Simulation summary

- bare (0001)-oriented cobalt surface, surface Co atom (bonded to H and 9 Co; level with the adsorbate-free surface's top heavy atom; one of 2 alike) beside the adsorbed product of the step H2O → OH* + H* (H2O dissociates at a bond to H), surface concentration Γ = 1.19 nm⁻²: r²SCAN ΔSCF on r²SCAN+rVV10 geometries (remark: its calibration, in a metal, may not carry over; the product may have lower forms; about the mean of a spin-split line) Co 2p3/2 BE (vs. EF, one-point calibration to experiment) 778.34 eV